{"compound": "amorphous InGaZnO4 quenched at 270 K/ps", "system": "O atom (bonded to 3 In and 1 Zn at 2.10 to 2.28 Å), melt-quench model no. 2, without defects", "method": "r²SCAN with semicore states", "remark": "such values missed their lab check; a learned potential made the glass", "¹⁷O C_Q [MHz]": -3.32}